Simulation summary

trirutile VTa₂O₆(100) surface was studied in r2SCAN, where its surface energy γ equals 1.42 J/m^2.
The (010) surface of Zn2AlO2N (space group Cc) was studied in r2SCAN, where its surface energy γ equals 1.50 J/m^2.
Within r²SCAN+rVV10, the Rh-Bi compound RhBi₃ (space group No. 62) is found to have a cell volume per atom of 26.9 Å³/atom.
Nb3Al2O (space group P4132) was studied in r2SCAN, where its net magnetization equals 0.00 μB/atom.
Within HSE06, CeHgV₂O₈ (cerium mercury vanadium oxide) (space group No. 119) is found to have a computed VBM–CBM gap of 3.17 eV.
TeSe (space group No. 1) was studied in r²SCAN+rVV10, where its net magnetization equals 0.00 μB/atom.
Within r²SCANh, MgTi4N5 (space group I4/m) is found to have a computed VBM–CBM gap of 0.00 eV.
Within r2SCAN, MgGeTeO₆ (space group No. 102) is found to have a cell volume per atom of 10.3 Å³/atom.
claudetite II (As2O3) (space group P21/c) was studied in r²SCAN+U, where its modulus of rigidity (G) equals 11 GPa and its Young's modulus equals 27 GPa. Measurements on As2O3 (amorphous) find a shear modulus of 4.5 GPa and a Young's modulus of 11.9 GPa.
copper(I) gallium oxide (CuGaO₂) (space group No. 4) was studied in r2SCAN, where its computed VBM–CBM gap equals 0.35 eV. In the lab, CuGaO2 (phase not stated) shows an optical gap of 3.6 eV (direct absorption edge, at F and L points).
Within derived from HSE06, and from the study of self-trapping (r²SCAN, with the carrier's self-interaction removed), with any spin-orbit correction, silicon dicarbodiimide (Si(CN₂)₂) (space group No. 224) is found to have a computed bandgap with any SOC correction, minus the depth of the hole polaron level of 4.89 eV.
Within r²SCAN+rVV10, against HSE06's band edges, Li_Mg in Cd₂Mg₂TeSe₃ (space group No. 5) is found to have an energy separation between the deepest defect level and the nearest band edge of 0.68 eV, an acceptor CTL w.r.t. VBM of 0.68 eV, a classical energy barrier to non-radiative capture at the defect of 0.80 eV and an acceptor PL peak energy of 1.23 eV.
Within RPBE, a (110) slab of BaIrO₂ (barium iridium oxide) (space group No. 63) is found to have an adsorption energy of CO calculated with the RPBE functional of -0.77 eV.
Within r2SCAN, Ti2Nb3C5 (space group Immm) is found to have a ΔEf of -0.81 eV/atom.
perovskite GaYO₃ (space group No. 62) was studied in r2SCAN, where its computed VBM–CBM gap equals 4.71 eV.
A (015) slab of Mo-Pt compound MoPt₂ (space group No. 71) was studied in RPBE, where its workfunction equals 4.98 eV.
Pb₁₆Ti₁₅TaO₄₈ (lead titanium tantalum oxide) (space group No. 107) was studied in r2SCAN, where its net magnetization equals 0.00 μB/atom.
Within r2SCAN, K₂CuNbS₄ (potassium copper niobium sulfide) (space group No. 70) is found to have a theoretical density of 2.84 g cm⁻³, a formation energy with respect to competing phases of -4 meV/atom and a cohesive energy per atom of 4.21 eV/atom.
Within r2SCAN, the (312) surface of Fe5Ni7 (space group C2/m) is found to have a r²SCAN ΔE_ads(C) of 2.62 eV.
Within r2SCAN, Ca5Ir19P12 (space group P-62m) is found to have a ΔEf of -0.80 eV/atom.
Within HSE06, NaInSe₂ (sodium indium selenide) (space group No. 166) is found to have a computed smallest valence-to-conduction band separation at the same k-point of 2.12 eV and a computed Eg^SOC of 1.78 eV.
Within HSEsol, ZnBi₈Ca₈K₇Cl₄₈ (space group No. 1) (remark: the magnetic order is undecided) is found to have a maximum magnetic moment on an individual atom of 0.31 μB and a magnetic polarization J of 0.01 T.
Hg₇Cu₁₆PbGe₈S₃₂ (space group No. 8) was studied in r²SCANh, where its net magnetization equals 0.00 μB/atom.
Within r²SCAN+rVV10, TmNi₃As₂ (thulium nickel arsenide) (space group No. 59) is found to have a ⟨γ⟩_Wulff of 1.59 J/m^2, a largest {hkl} Wulff area fraction of 46 %, a flatness of the Wulff polyhedron of 1.011, an elongation of the Wulff shape of 1.02, a sphericity of the equilibrium crystal shape of 0.95 and a formation energy of a 5 nm nanoparticle of -0.608 eV/atom.
Within r2SCAN, MoIr2 (space group Cmcm) is found to have a modulus of rigidity (G) of 200 GPa and a Young's modulus of 505 GPa.
A (100) slab of CaY₁₆Zn₇S₃₂ (calcium yttrium zinc sulfide) (space group No. 215) was studied in r2SCAN, where its VBM depth below vacuum equals 5.62 eV.
Within r²SCAN+rVV10, a (10-10) slab of LiN₂ (lithium nitride) (space group No. 194) is found to have a workfunction of 2.66 eV.
Within r2SCAN, a (10-10) slab of AgScO₂ (silver scandium oxide) (space group No. 194) is found to have a surface energy γ of 0.89 J/m^2.
PtZr₇O₁₆ (platinum zirconium oxide) (space group No. 1) was studied in r2SCAN, where its cell volume per atom equals 11.4 Å³/atom.
The (100) surface of Ru2O5 (space group C2/c) (slab: large) was studied in the study of adsorption in BEEF-vdW (on RPBE's structures), where its BEEF-vdW ensemble uncertainty in the S adsorption energy equals 0.33 eV.
Within r2SCAN, a (010) slab of SrMnSi₂ (strontium manganese silicide) (space group No. 63) is found to have a surface energy γ of 0.99 J/m^2.
Within HSE06, RbCu2I3 (space group Pnma) is found to have a computed VBM–CBM gap of 3.59 eV.